Calculated properties

dielectric-dependent r²SCAN hybrid on r²SCAN geometries predicts that Ta_i at the core of the vacancy-type Frank partial dislocation in elemental silicon (Si) in No. 227 (Burgers vector 1/3⟨111⟩, line along ⟨110⟩, fault plane (111), core structure: 5/7 ring, with every atom fourfold, one defect per 15.4 Å of line) (remark: the same calculation in r2SCAN missed its lab check) has a defect–dislocation interaction energy at defect charge q = 0, with attraction counted as positive of 1.68 eV.
HSE06 on r²SCAN geometries predicts that Sn_Ga at the As core of the 30° Shockley partial dislocation in gallium monoarsenide (GaAs) in No. 216 (Burgers vector 1/6⟨112⟩, line along ⟨110⟩, glide plane (111), core structure: glide set, with its core atoms paired along the line, one defect per 16.0 Å of line) (remark: the same calculation in r2SCAN missed its lab check in Si; the core shifts or is rebuilt, so it depends on the defects' spacing; includes the potential of a charged line, which depends on the cell) has a defect–dislocation binding energy at midgap E_F, q = -1 at the core and q = +1 in the bulk, positive for attraction of 0.01 eV and a defect–dislocation interaction energy at defect charge q = +1, with attraction counted as positive of -0.02 eV.